When F_{O} (3-fold site) in orthorhombic Cu₂SrO₃ (space group Cmmm) (16.7% F substitution) is calculated with HISS (remark: doubtful: it relaxed to a cell whose proportions differ from the given one's by over 8%), the density of states within about 0.4 eV of the Fermi level is 0.178 states/eV per atom.

When Ni_{Ta}⁰ in tetragonal NiCo₂Ta (space group P4/mmm) (supercell of 32 atoms) is calculated with DFT (PBEsol), the density of states within about 0.4 eV of the Fermi level is 0.877 states/eV per atom, the spin polarisation near the Fermi level is -46.55 %, the net spin moment of the cell is 10.72 μB and the largest spin moment on one atom is 0.860 μB.

When rhombohedral V₃Ta₂Hf₂C₇ (space group R3̄m) is calculated with BLYP, the density of states within about 0.4 eV of the Fermi level is 0.448 states/eV per atom.

We ran r2SCAN meta-GGA on Baᵢ⁰ in tetragonal NbBaAs (space group P4/nmm) (supercell of 48 atoms) and found that its density of states within about 0.4 eV of the Fermi level is 0.469 states/eV per atom.

We ran DFT (PBEsol) on Ru_{Si} in hexagonal Hf₅Si₃ (space group P6₃/mcm) (substituted fraction x = 1/12) and found that its density of states within about 0.4 eV of the Fermi level is 0.588 states/eV per atom.

We ran HSE06 hybrid DFT on tetragonal NbCs₂Br₂I₄ (space group I4/mmm) and found that its density of states within about 0.4 eV of the Fermi level is 0.330 states/eV per atom.

When Si_{Al} in tetragonal AlNi₂O₄ (space group I4₁/amd) (substituted fraction x = 1/4) is calculated with DFT (PBEsol), the density of states within about 0.4 eV of the Fermi level is 0.563 states/eV per atom, the spin polarisation near the Fermi level is 49.35 %, the net spin moment of the cell is 13 μB and the largest spin moment on one atom is 1.307 μB.

We ran r2SCAN meta-GGA on V_{Fe}⁰ in hexagonal Pt₃Fe (space group P6₃/mmc) (supercell of 24 atoms) and found that its density of states within about 0.4 eV of the Fermi level is 0.779 states/eV per atom, its spin polarisation near the Fermi level is -2.18 %, its net spin moment of the cell is 24.05 μB and its largest spin moment on one atom is 3.526 μB.

When Hᵢ⁰ in hexagonal In₃Ni₃Mg₂ (space group P6₃/mcm) (supercell of 32 atoms) is calculated with DFT (PBEsol), the density of states within about 0.4 eV of the Fermi level is 0.344 states/eV per atom.

When BaCa2Au2 (space group Cmc21) is calculated with DFT-LDA, the density of states within about 0.4 eV of the Fermi level is 0.709 states/eV per atom.

When Ti_{Sc} in trigonal ZrSc₂Ba₃O₉ (space group P3̄m1) (substituted fraction x = 1/4) is calculated with DFT (PBEsol), the density of states within about 0.4 eV of the Fermi level is 0.658 states/eV per atom, the spin polarisation near the Fermi level is -27.82 %, the net spin moment of the cell is 2.494 μB and the largest spin moment on one atom is 0.285 μB.

When Ru_{Si} (site 1 of 3) in hexagonal Mg₉Si₅ (space group P6₃/m) (substituted fraction x = 1/10) is calculated with DFT (PBEsol), the density of states within about 0.4 eV of the Fermi level is 0.320 states/eV per atom.

When In_{Al} in tetragonal BiAlLa₆ (space group P4/mmm) (substituted fraction x = 1/4) is calculated with DFT (PBEsol), the density of states within about 0.4 eV of the Fermi level is 1.199 states/eV per atom.

When Hg_{In} in orthorhombic GaInSb₂ (space group C222) (substituted fraction x = 1/8) is calculated with OFR2, the density of states within about 0.4 eV of the Fermi level is 0.394 states/eV per atom.

We ran DFT-LDA on tetragonal IrNiMoHg (space group I4/mmm) and found that its density of states within about 0.4 eV of the Fermi level is 0.578 states/eV per atom and its energy of mixing from HgMoIr2 and HgMoNi2 in the P4/mmm structure is 9.655 meV/atom.

When tetragonal HfCo₂Si₂ (space group I4/mmm) is calculated with BLYP, the density of states within about 0.4 eV of the Fermi level is 0.552 states/eV per atom.

When a neutral Te vacancy (next to 3 Ta) in ZrTaS2Te2 (space group P3m1) (24-atom cell) is calculated with optB88-vdW, the density of states within about 0.4 eV of the Fermi level is 0.417 states/eV per atom.

When triclinic Ga₂Au₃Y (space group P1̄) is calculated with SOGGA, the density of states within about 0.4 eV of the Fermi level is 0.353 states/eV per atom.

When Te substituting for Se (site 2 of 2) in Ba4Se2IBr (space group P2/m) (1 in 8) is calculated with HSE06 hybrid DFT, the density of states within about 0.4 eV of the Fermi level is 0.421 states/eV per atom.

We ran HSE06 hybrid DFT on trigonal Rh₉La₃P₂ (space group P3̄m1) and found that its density of states within about 0.4 eV of the Fermi level is 0.515 states/eV per atom.

We ran DFT-LDA on Si_{Ti} in 1T-TiSe₂ (substituted fraction x = 1/9) and found that its density of states within about 0.4 eV of the Fermi level is 0.359 states/eV per atom.

We ran MGGAC on V_{Mo}⁰ (next to 8 Mo) in cubic Mo₅Ta₃ (space group Im3̄m) (supercell of 32 atoms) and found that its density of states within about 0.4 eV of the Fermi level is 0.683 states/eV per atom.

When rhombohedral V₈Ti₅ (space group R3̄m) is calculated with MS0, the density of states within about 0.4 eV of the Fermi level is 1.661 states/eV per atom.

We ran BEEF-vdW on K substituting for Sr in Sr2PdGa10 (space group I4/mmm) (1 in 4) and found that its density of states within about 0.4 eV of the Fermi level is 0.304 states/eV per atom.

When cubic SnCuCoSc (space group F4̄3m) is calculated with vdW-DF2, the density of states within about 0.4 eV of the Fermi level is 0.841 states/eV per atom.

When trigonal Ni₅Pd₂Co₇ (space group P3m1) is calculated with SOGGA, the density of states within about 0.4 eV of the Fermi level is 1.249 states/eV per atom, the spin polarisation near the Fermi level is -63.55 % and the largest spin moment on one atom is 1.764 μB.

When Ni_{Zn} (next to 4 Ge and 8 Pt) in tetragonal Zn₂Pt₄MgGe (space group P4/mmm) (12.5% Ni substitution) is calculated with vdW-DF-cx, the density of states within about 0.4 eV of the Fermi level is 0.286 states/eV per atom.

When N_{C} (site 6 of 6) in trigonal AlMo₂Ti₂C₃ (space group P3m1) (16.7% N substitution) is calculated with vdW-DF2, the density of states within about 0.4 eV of the Fermi level is 0.482 states/eV per atom.

We ran r2SCAN meta-GGA on Zr4Ga2BC (space group P2/m) and found that its density of states within about 0.4 eV of the Fermi level is 0.453 states/eV per atom and its energy of mixing from Zr2GaC and Zr2GaB in the R-3m structure is 0.541 meV/atom.

We ran r2SCAN+D3(BJ)-ATM on Si_{C} in tetragonal RhYBC (space group P4/nmm) (substituted fraction x = 1/8) and found that its density of states within about 0.4 eV of the Fermi level is 0.303 states/eV per atom.

We ran r2SCAN+D3(BJ)-ATM+SOC on rhombohedral In₃Se₂S₂ (space group R3m) and found that its density of states within about 0.4 eV of the Fermi level is 0.328 states/eV per atom.

We ran DFT (PBEsol) on trigonal WTa₃Zr₂C₆ (space group P3̄m1) and found that its density of states within about 0.4 eV of the Fermi level is 0.312 states/eV per atom.